DFT results

diamond cubic Si (Fd-3m), interstitial Ru, charge +1, spin 1/2, about D2d symmetry, nucleus: Si with 4 Si at 2.33 to 2.40 Å and 1 Ru at 2.44 Å, 2.44 Å from the atom with the most spin, mean of 4 alike by HSE06 (remark: the isotropic part lacks core polarization) -> A_iso(²⁹Si) -8.82 MHz, ²⁹Si dipolar hyperfine coupling T (A∥ = a_iso + 2T) -8.53 MHz